Simulation summary

According to r2SCAN meta-GGA, Rh4Ir5 [Immm] has a mean interband ε2 from 800 to 2500 nm of 64. At the r2SCAN meta-GGA level, NiPt2Zn [Cmmm] shows a mean interband ε2 from 800 to 2500 nm of 38.